DFT results

Task: estimate the PBE+D3(BJ) result for SnO (Pmn2_1) (+1% biaxial strain in the (010) plane).
Answer: lowest q = 0 optical phonon frequency ν_opt (minus sign if imaginary) 95.28 cm-1, mean high-frequency relative permittivity 7.322 and n∞ (orientational average) 2.706
Experiment gives unstrained SnO (P4/nmm) a refractive index of 2.78 (at 589 nm).

Q: What does LDA give for Sc2Ge2Se5 (P-3m1)?
A: The formation energy from the elements is -1.0 eV/atom.